Simulation summary

melt-quenched amorphous Hf0.7Al0.3O1.084N0.51 by r²SCAN+rVV10 (remark: a learned potential made the glass) -> electronic dielectric constant 4.89, static dielectric constant 18.9
melt-quenched amorphous Ge17Sb51Te6Se26 by r²SCAN+rVV10 (remark: a learned potential made the glass; this method failed its lab check; its conductivities tend to be low) -> Allen-Feldman thermal conductivity at 300 K 0.171 W/(m K), thermal diffusivity at 300 K 0.129 mm²/s